- interstitial P at the Σ7 (321)[-111] symmetric tilt grain boundary in bcc W, boundary decorated with one P atom per 0.38 nm², elongated along its normal at 0 K with the cross-section held fixed, bicrystal cell of 60 sites, smallest width 5.5 Å, interboundary distance 13 Å, strain computed from the undecorated bicrystal's length: r²SCAN (remark: not fully relaxed) maximum void radius (center to nearest nucleus) at 15% strain 2.8 angstrom, largest lateral slip between neighbouring atoms (at 15% strain) 1.6 Å
- Σ3 (111)[1-10] symmetric tilt grain boundary in bcc Mo, pulled along its normal at 0 K with the lateral lattice held, 30-site bicrystal 4.5 Å across at its narrowest with boundaries 14 Å apart, 520 eV cutoff, strain counted from the clean bicrystal's length: r²SCAN (remark: not fully relaxed) maximum void radius (center to nearest nucleus) at 24% strain 3.1 angstrom, largest lateral slip between neighbouring atoms (at 24% strain) 0.3 Å
- Ge solute occupying a host-atom site in the Σ5 (210)/[001] symmetric tilt GB of fcc Cu, boundary decorated with one Ge atom per 0.14 nm², elongated along its normal at 0 K with the cross-section held fixed, bicrystal cell of 30 sites, smallest width 3.6 Å, interboundary distance 12 Å, strain computed from the undecorated bicrystal's length: r²SCAN (remark: not fully relaxed) maximum void radius (center to nearest nucleus) at 15% strain 2.5 angstrom, largest lateral slip between neighbouring atoms (at 15% strain) 1.7 Å
- Σ11 (113)[1-10] symmetric tilt grain boundary in fcc Ir, pulled along its normal at 0 K with the lateral lattice held, 22-site bicrystal 2.7 Å across at its narrowest with boundaries 13 Å apart, 450 eV cutoff, strain counted from the clean bicrystal's length: r²SCAN (remark: not fully relaxed) maximum void radius (center to nearest nucleus) at 9% strain 2.6 angstrom, largest lateral slip between neighbouring atoms (at 9% strain) 1.5 Å